{"compound": "Hf5Mn4Fe", "space_group": "P4/mmm", "method": "GGA-PBEsol", "bulk modulus [GPa]": 171}
{"compound": "CaV2O6", "space_group": "C2/m", "system": "Ge substitutional on O (site 3 of 3), 1 in every 18 substituted", "method": "MVS", "net spin moment of the cell [μB]": 3.989}